Q: What does r2SCAN meta-GGA give for InGaN₂ (I-42d, No. 122)?
A: The volumetric mass density is 6.62 g/cm^3, the ΔE vs. competing phases is 33 meV per atom and the E_coh per atom is 4.05 eV atom⁻¹.